| crystal | space group | theory | remark | ω_max(Γ) [cm^-1] |
|---|---|---|---|---|
| tetragonal NaHTe | P4/nmm | BEEF-vdW | doubtful: it relaxed to a cell whose proportions differ from the given one's by over 8%; without LO-TO splitting | 2053 |